Computed values

At the DD-PBE0 on HSE06 geometries level, an Ir atom occupying a Zr lattice site in baddeleyite (ZrO2) (charge +3, spin 2, about C1 symmetry, nucleus: Ir with 6 O at 1.86 to 2.00 Å, part of the defect and with the most spin) (remark: transition-metal guests' couplings missed their lab check; much of the isotropic part may be the PAW potential's error; the PAW potential made test molecules' isotropic parts too large; the orbital term is left out, and may be large; the isotropic part lacks core polarization) shows a ¹⁹³Ir isotropic hyperfine parameter a of -55.8 MHz.